First-principles data

Crystal & System & Theory & Remark & Result \\
\hline
monoclinic zirconium(IV) oxide & O-Hf pair (O_i–Hf_Zr), charge -1, spin 1/2, about C1 symmetry, nucleus: O with 3 Zr at 2.05 to 2.16 Å, 2.51 Å from the atom with the most spin & DD-PBE0 on HSE06 geometries & this charge is never the stable one; the sign means little, as η is near 1 & CQ(¹⁷O) 0.88 MHz \\
In-Ga-O in the amorphous phase (In:Ga at. ratio 1:1) & In atom (bonded to 5 O; 3.39 Å from the defect) at an O vacancy holding one H (charge +1; as H on metal; the missing O was bonded to 1 In and 2 Ga; nearest metals Ga at 1.6 Å, In at 2.2 Å, Ga at 2.8 Å, In at 3.4 Å and Ga at 3.6 Å) & LAK on r2SCAN geometries & such values missed their lab check, which had only other elements; a learned potential made the glass; includes a lasting rearrangement of the glass & ¹¹⁵In nuclear quadrupole coupling constant (C_Q) 230 MHz \\